Simulation summary

HSE06-D3//r²SCAN+rVV10 gives atomic Cl adsorbed on Si(100)-(2×1), with one F on each dimer atom (coverage 0.85 per nm²) (remark: not checked against measurements; a bond of the surface opens) an E_slab+ads − E_slab − E_ads,free of -2.46 eV and an E(adsorbate/surface) − E(surface) − ½E(Cl2) of -1.15 eV.
rev-vdW-DF2 predicts that H2 adsorbed on Ni/Si-terminated NiSi(010) (axes b < a < c) (remark: this method missed its lab check) has a chemisorption or physisorption energy (negative if bound) of -0.10 eV.
HSE06-D3//r²SCAN+rVV10 predicts that XeF2 on the siloxane-terminated α-quartz SiO2(0001) surface (molecular adsorbate, areal density 0.70 nm⁻²) (remark: not checked against measurements) has an E_slab+ads − E_slab − E_ads,free of -0.35 eV.
r²SCAN+rVV10//rev-vdW-DF2 gives CO2 adsorbed on Mo(110) (remark: the same calculation in rev-vdW-DF2 missed its lab check) a chemisorption or physisorption energy (negative if bound) of -1.77 eV and a formation energy referenced to gas-phase H2O, CH4 and H2 of 0.55 eV.
rev-vdW-DF2//r²SCAN+rVV10 predicts that Zn(iPr)2 adsorbed on hydroxylated α-Al2O3(0001), with 15.3 bridging OH per nm² (coverage 0.73 per nm², intact) (remark: not checked against measurements) has an E_slab+ads − E_slab − E_ads,free of -0.69 eV.
ωB97M-V//r²SCAN+rVV10 predicts that AsH3 on an amorphous HfO2 film surface with [OH] = 6.7 nm⁻² (molecular adsorbate, areal density 0.84 nm⁻²) (remark: not checked against measurements; one small patch, and a learned potential made the glass) has an E_slab+ads − E_slab − E_ads,free of -0.59 eV.
RPBE-D3//r²SCAN+rVV10 predicts that GaEt3 adsorbed on β-Si3N4(0001) with 6.0 F and 6.0 NH per nm² (molecular adsorbate, areal density 0.67 nm⁻²) (remark: not checked against measurements) has an E_slab+ads − E_slab − E_ads,free of -0.62 eV.
RPBE//rev-vdW-DF2 predicts that H2 adsorbed on Ru(0001) precovered with 1.3 dmpd per nm² (1.59 nm² cell, dmpd: 2,4-dimethylpentadienyl) (remark: the same calculation in rev-vdW-DF2 missed its lab check on clean surfaces) has a chemisorption or physisorption energy (negative if bound) of -0.30 eV.